First-principles data

orthorhombic KCsAs$_2$P (space group Fmmm) by PBEsol → calculated largest eigenvalue gap in the neighborhood of the Fermi level 0.315 eV, calculated HOMO-LUMO energy gap ΔE$_{HL}$ 0.315 eV
tetragonal GaZn$_2$Au (space group P4/mmm) by LDA (remark: doubtful: it includes the strain energy of another functional's geometry) → ΔE$_f$ -0.1 eV atom⁻¹
PdSc$_2$Si$_2$, (100) film, ≈13-Å-thick layer, indices in the ordered crystal's lattice basis by MS1 → workfunction 3.6 eV
rhombohedral CoLi$_3$O (space group R-3m) by r2SCAN → largest atomic spin magnetic moment 2.126 μ_B